Computed values

r²SCAN gives GaB2Sb3 [P3m1] a lowest optical phonon at the zone centre (negative if imaginary) of 54.03 cm⁻¹, a mean lattice thermal conductivity at 300 K of 43.93 W/(m K), a lattice thermal conductivity across the c axis at 300 K of 52.48 W/(m K), a lattice thermal conductivity along the c axis at 300 K of 26.83 W/(m K) and a mean lattice thermal conductivity at 300 K with a single isotope of each element of 47.03 W/(m K).
r²SCAN predicts that TiCdCu2S4 [I-42m] (-1.5% uniaxial strain along [100], other dimensions held) has a lowest optical phonon at the zone centre (negative if imaginary) of 59.42 cm⁻¹.
r²SCAN gives CdMn3N [Pm-3m] (on the lattice of Mn3ZnN) a lowest optical phonon at the zone centre (negative if imaginary) of 172.0 cm⁻¹.
PET-OMat-S (machine-learned potential) predicts that AuHf3 [Pm-3n] has a lowest optical phonon at the zone centre (negative if imaginary) of 69.76 cm⁻¹.
MACE-MPA-0 (machine-learned potential) predicts that InTi2N MAX phase has a lowest optical phonon at the zone centre (negative if imaginary) of 63.85 cm⁻¹.
PBEsol gives KBrCl2 [R-3m] a lowest optical phonon at the zone centre (negative if imaginary) of 77.47 cm⁻¹, a mean electronic relative permittivity of 2.624, a long-wavelength refractive index (mean over directions) of 1.620 and a birefringence (extraordinary less ordinary index) of 0.568.
HISS gives NiAs-type PtSn [P63/mmc] (+1.5% biaxial strain in the (0001) plane) a lowest optical phonon at the zone centre (negative if imaginary) of 72.01 cm⁻¹.
HSE06 predicts that In2MgTe4 [P-42m] has a lowest optical phonon at the zone centre (negative if imaginary) of 45.33 cm⁻¹.
EAM (force field) gives NiTa [P4/nmm] (+1.5% biaxial strain in the (001) plane, other dimensions held) a lowest optical phonon at the zone centre (negative if imaginary) of 106.6 cm⁻¹.
r²SCAN gives InNaLi2Cl6 [R3] (-2.4% biaxial strain in the (10-10) plane, other dimensions held) a lowest optical phonon at the zone centre (negative if imaginary) of 95.04 cm⁻¹.
optB88-vdW predicts that ScInTe3 [P21/m] has a lowest optical phonon at the zone centre (negative if imaginary) of 17.30 cm⁻¹.
PBEsol predicts that Zr3Nb3Ir2 [R32] has a lowest optical phonon at the zone centre (negative if imaginary) of 108.7 cm⁻¹, a resistivity from phonons at 300 K (in the basal plane) of 34.13 μΩ cm, a resistivity from phonons at 300 K (along c) of 33.73 μΩ cm, an electron-phonon coupling constant λ of 0.455 and an electrons' mean free path at 300 K of 4.058 nm.
PBEsol predicts that TaTi2YO8 [I-4m2] has a lowest optical phonon at the zone centre (negative if imaginary) of 100.0 cm⁻¹, a mean electronic relative permittivity of 5.216, a long-wavelength refractive index (mean over directions) of 2.284 and a birefringence (extraordinary less ordinary index) of 0.220.
PET-OMAD-S (machine-learned potential) predicts that Ga2InP2Sb [Imm2] (-1.5% uniaxial strain along [010]) has a lowest optical phonon at the zone centre (negative if imaginary) of 50.39 cm⁻¹.
BLYP predicts that AgGa3As2Te2 [P-4m2] has a lowest optical phonon at the zone centre (negative if imaginary) of 31.40 cm⁻¹.
PBEsol predicts that Sn3CdPb2Se6 [C2/m] (on the lattice of Pb2CdSn3S6) has a lowest optical phonon at the zone centre (negative if imaginary) of 33.15 cm⁻¹.
PBEsol gives MgPtLa2N [P4/mmm] a lowest optical phonon at the zone centre (negative if imaginary) of 27.02 cm⁻¹.
optPBE-vdW gives GaCuPdIr [F-43m] (at 5 GPa) a lowest optical phonon at the zone centre (negative if imaginary) of 145.2 cm⁻¹.
PBEsol predicts that AuAg2Nb [I4/mmm] has a lowest optical phonon at the zone centre (negative if imaginary) of 112.9 cm⁻¹.
PBEsol predicts that HfSnSiGeO7 [P1] (-1.2% uniaxial strain along [001]) has a lowest optical phonon at the zone centre (negative if imaginary) of 64.14 cm⁻¹, a mean electronic relative permittivity of 4.322 and a long-wavelength refractive index (mean over directions) of 2.079.
PBEsol gives Zn2MgSSe2 [Imm2] a lowest optical phonon at the zone centre (negative if imaginary) of 61.45 cm⁻¹, a mean lattice thermal conductivity at 300 K of 11.21 W/(m K) and a mean lattice thermal conductivity at 300 K with a single isotope of each element of 11.67 W/(m K).
PBEsol predicts that NiPd2RuGe2 [P-4m2] (+1.5% uniaxial strain along [001]) has a lowest optical phonon at the zone centre (negative if imaginary) of 84.70 cm⁻¹.
LDA gives tetragonal SrTiO3 [I4/mcm] a lowest optical phonon at the zone centre (negative if imaginary) of 40.00 cm⁻¹.
r²SCAN predicts that PdMoZr2 [P4/mmm] has a lowest optical phonon at the zone centre (negative if imaginary) of 92.64 cm⁻¹, a resistivity from phonons at 300 K (in the basal plane) of 21.56 μΩ cm, a resistivity from phonons at 300 K (along c) of 22.14 μΩ cm, an electron-phonon coupling constant λ of 0.451 and an electrons' mean free path at 300 K of 7.619 nm.